Calculated properties

Calculations on the reaction [CHO2]* + HfCl4 → Cl* + [CHO2]HfCl3* at a full inhibitor layer of HCOOH (bound by HCOOH + OH* → CHO2* + H2O; 6.7 per nm²), less one molecule per cell, on amorphous HfO2 with 6.7 OH per nm² (1.19 nm² cell, gas at 10 Pa) with transition-state theory on r²SCAN+rVV10 (remark: not checked against measurements; from a constrained structure, not a true saddle; in the adsorbed product the ligand only bridges to the surface; one patch of a glass that a learned potential made; other bonds change too; the product can fall back, so it assumes a further step that takes 1 s; with estimated vibrations) yield a common logarithm of the net per-site reaction rate in s⁻¹ at 150 °C, competition from other reactions ignored of -0.5, a common logarithm of the net per-site reaction rate in s⁻¹ at 250 °C, competition from other reactions ignored of -1.7 and a common logarithm of the net per-site reaction rate in s⁻¹ at 350 °C, competition from other reactions ignored of -3.6.
Calculations on the reaction [C3H8Si]H* + RuO4 → [C3H8Si]ORuO2(OH)* at a full inhibitor layer of (dimethylamino)trimethylsilane (bound by SiMe3(NMe2) + H* → SiC3H9* + C2H7N; 0.7 per nm²) on methylated amorphous SiO2 (a model of SiOCH), with 2.8 Si-CH3 and 1.4 OH per nm² (1.45 nm² cell, gas at 10 Pa) with transition-state theory on HSE06-D3(BJ)//r²SCAN+rVV10 (remark: not checked against measurements; an unconfirmed saddle; one patch of a glass that a learned potential made; the product can fall back, so it assumes a further step that takes 1 s; the slab may have a lower form; with estimated vibrations) yield a common logarithm of the net per-site reaction rate in s⁻¹ at 150 °C, competition from other reactions ignored of -7.2, a common logarithm of the net per-site reaction rate in s⁻¹ at 250 °C, competition from other reactions ignored of -5.8 and a common logarithm of the net per-site reaction rate in s⁻¹ at 350 °C, competition from other reactions ignored of -4.8.
Calculations on the reaction N-H* + Ge2H6 → N-GeH2(GeH3)* + H2 on a-Si3N4 with 4.3 NH2/nm² and 4.3 NH/nm² (1.16 nm² cell, gas at 10 Pa) with transition-state theory on rev-vdW-DF2//r²SCAN+rVV10 (remark: this method missed its lab check on sticking probabilities; its edge-sharing tetrahedra may be unusually reactive; one patch of a glass that a learned potential made; the slab has a lower form; with estimated vibrations) yield a common logarithm of the net per-site reaction rate in s⁻¹ at 150 °C, competition from other reactions ignored of -15.5, a common logarithm of the net per-site reaction rate in s⁻¹ at 250 °C, competition from other reactions ignored of -12.4, a common logarithm of the net per-site reaction rate in s⁻¹ at 350 °C, competition from other reactions ignored of -10.2 and a common logarithm of the net per-site reaction rate in s⁻¹ at 450 °C, competition from other reactions ignored of -8.7.
Calculations on the reaction [C5H14NSi]* + HfI4 → I* + [C5H14NSi]HfI3* at a full inhibitor layer of (dimethylamino)trimethylsilane (bound by SiMe3(NMe2) → SiC5H14N* + ½ H2; 2.0 per nm²) on bare W(110) surface (1.48 nm² cell, gas at 10 Pa) with transition-state theory on r²SCAN+rVV10 (remark: not checked against measurements; the product can fall back, so it assumes a further step that takes 1 s; the top may be a constrained point on the way into the layer; with estimated vibrations) yield a common logarithm of the net per-site reaction rate in s⁻¹ at 150 °C, competition from other reactions ignored of -9.5, a common logarithm of the net per-site reaction rate in s⁻¹ at 250 °C, competition from other reactions ignored of -9.7 and a common logarithm of the net per-site reaction rate in s⁻¹ at 350 °C, competition from other reactions ignored of -10.4.
Calculations on the reaction C2H5O* + H2O → EtOH + OH* at a full inhibitor layer of ethanol (bound by EtOH → C2H5O* + ½ H2; 5.7 per nm²) on bare Ru(0001) (1.57 nm² cell, gas at 10 Pa) with transition-state theory on optB88-vdW//r²SCAN+rVV10 (remark: r2SCAN+rVV10 missed its lab check on layers' densities and losses; a barrierless path may exist; includes a rearrangement of the surface; the loss may only thin the layer) yield a common logarithm of the net per-site reaction rate in s⁻¹ at 150 °C, competition from other reactions ignored of 1.1, a common logarithm of the net per-site reaction rate in s⁻¹ at 250 °C, competition from other reactions ignored of 2.0, a common logarithm of the net per-site reaction rate in s⁻¹ at 350 °C, competition from other reactions ignored of 2.3 and a common logarithm of the net per-site reaction rate in s⁻¹ at 450 °C, competition from other reactions ignored of 2.2.
Calculations on the reaction O-H* + MoCl5 → O-MoCl4* + HCl at a full inhibitor layer of HCOOH (bound by HCOOH + OH* → CHO2* + H2O; 4.5 per nm²) on a-Al2O3 with an OH site density of 7.2 sites/nm² (1.11 nm² cell, gas at 10 Pa) with transition-state theory on HSE06-D3(BJ)//r²SCAN+rVV10 (remark: not checked against measurements; an unconfirmed saddle; one patch of a glass that a learned potential made; other bonds change too; the slab has a lower form; with estimated vibrations) yield a common logarithm of the net per-site reaction rate in s⁻¹ at 250 °C, competition from other reactions ignored of -7.9, a common logarithm of the net per-site reaction rate in s⁻¹ at 400 °C, competition from other reactions ignored of -6.4 and a common logarithm of the net per-site reaction rate in s⁻¹ at 550 °C, competition from other reactions ignored of -5.5.
With transition-state theory on rev-vdW-DF2//r²SCAN+rVV10, we obtain for the reaction Ru(tmm)(CO)3 → Ru(tmm)(CO)2* + CO (Ru(tmm)(CO)3 = tricarbonyl(trimethylenemethane)ruthenium) on TiN(111) capped by 1 ML O in the next-layer N positions, with one in three O bearing H (0.93 nm² cell, gas at 10 Pa) (remark: this method missed its lab check on sticking probabilities; a structure isn't fully relaxed; an approximate top, which may be no true saddle; with estimated vibrations) a common logarithm of the net per-site reaction rate in s⁻¹ at 150 °C, competition from other reactions ignored of -15.1, a common logarithm of the net per-site reaction rate in s⁻¹ at 250 °C, competition from other reactions ignored of -12.3, a common logarithm of the net per-site reaction rate in s⁻¹ at 350 °C, competition from other reactions ignored of -10.4 and a common logarithm of the net per-site reaction rate in s⁻¹ at 450 °C, competition from other reactions ignored of -8.9.
Calculations on the reaction O-[C4H12NSi]* + Hf(NMe2)4 → O-Hf(NMe2)3* + [C4H12NSi]NMe2 (Hf(NMe2)4 = tetrakis(dimethylamido)hafnium) at a full inhibitor layer of bis(dimethylamino)dimethylsilane (bound by SiMe2(NMe2)2 + H* → SiC4H12N* + C2H7N; 3.1 per nm²), less one molecule per cell, on a-Ta2O5 with an OH site density of 4.7 sites/nm² (1.27 nm² cell, gas at 10 Pa) with transition-state theory on optB88-vdW//r²SCAN+rVV10 (remark: not checked against measurements; from a constrained structure, not a true saddle; one patch of a glass that a learned potential made; other bonds change too; the slab has a lower form; the true top may be higher; with estimated vibrations) yield a common logarithm of the net per-site reaction rate in s⁻¹ at 150 °C, competition from other reactions ignored of -14.2, a common logarithm of the net per-site reaction rate in s⁻¹ at 250 °C, competition from other reactions ignored of -12.8 and a common logarithm of the net per-site reaction rate in s⁻¹ at 350 °C, competition from other reactions ignored of -11.8.